Computed values

a-InGaZnO4 (cooling rate 3 K/ps), O atom (neighbours Zn at 2.04 Å (which has 4 O), In at 2.15 Å (5 O), In at 2.18 Å (5 O), In at 2.18 Å (3 O); 2.98 Å from the defect) at an O vacancy with one H 2.5 Å away (charge 0; as H on metal; the missing O was bonded to 3 In; the metals nearest to the vacant site are In at 2.1 Å, In at 2.1 Å, In at 2.2 Å, Zn at 2.9 Å and Ga at 3.5 Å) | LAK on r²SCAN geometries (remark: not checked against measurements; a learned potential made the glass; it may ionize in a larger cell; this form is never the stable one in HSE06) | Fermi contact coupling A_iso of ¹⁷O: -73.4 MHz | oxygen-17 principal hyperfine parameter A of smallest magnitude: -65.5 MHz | intermediate-magnitude principal value of the ¹⁷O hyperfine tensor: -65.8 MHz | ¹⁷O hyperfine principal value (largest in magnitude): -88.9 MHz
indium zinc oxide (amorphous, 2 In per 1 Zn), O atom (neighbours Zn at 2.00 Å (which has 4 O), In at 2.08 Å (3 O), In at 2.10 Å (4 O); 3.73 Å from the defect) at an O vacancy holding one H (charge 0; as H on metal; the missing O was bonded to 2 In and 2 Zn; nearest metals Zn at 1.8 Å, Zn at 2.1 Å, In at 2.5 Å, In at 2.8 Å and In at 3.1 Å) | HSE06 on r²SCAN geometries (remark: not checked against measurements; a learned potential made the glass; it may ionize in a larger cell; this form is never the stable one in HSE06) | Fermi contact coupling A_iso of ¹⁷O: -75.0 MHz | oxygen-17 principal hyperfine parameter A of smallest magnitude: -59.0 MHz | intermediate-magnitude principal value of the ¹⁷O hyperfine tensor: -59.0 MHz | ¹⁷O hyperfine principal value (largest in magnitude): -107 MHz